crystal, space group, case, functional, remark, boron-11 hyperfine tensor eigenvalue closest to zero [MHz], ¹¹B principal hyperfine component A2 (intermediate in magnitude) [MHz], ¹¹B principal hyperfine component Azz (largest in magnitude) [MHz], core polarisation term of the ¹¹B isotropic HFCC [MHz]
h-boron nitride, -, "vacant B site (VB), at the measured lattice, charge -2, spin 1/2, about Cs symmetry, nucleus: B with 3 N at 1.43 to 1.45 Å, 3.78 Å from the atom with the most spin, mean of 2 alike", HSE, in a test radical the isotropic part was over 25% off the all-electron value, 1.34, 1.64, 3.08, -0.12
4H-SiC, P63mc, "B on Si's site next to interstitial C, 4H polytype, charge 0, spin 1/2, on the hexagonal site of Si, about Cs symmetry, nucleus: B with 3 C at 1.46 to 1.58 Å, part of the defect, 1.46 Å from the atom with the most spin", HSE, in a test radical the isotropic part was over 25% off the all-electron value, -21.4, -24.5, -27.9, 1.95
α-quartz silicon(IV) oxide, "P3₂21, trigonal", "B-F pair (B_Si–Fᵢ), charge -1, spin 1/2, about C1 symmetry, nucleus: B with 3 O at 1.36 to 1.37 Å, part of the defect, 3.24 Å from the atom with the most spin", HSE, in a test radical the isotropic part was over 25% off the all-electron value, -0.55, -0.65, 0.93, 0.00
zinc-blende SiGe, F-43m, "B on Ge's site next to a vacancy of Si, an ordered alloy, charge -1, spin 1, about C3v symmetry, nucleus: B with 3 Si at 2.04 Å, part of the defect, 4.22 Å from the atom with the most spin", HSE, the ground state is unsure; in a test radical the isotropic part was over 25% off the all-electron value, -0.14, -0.14, -0.99, -0.10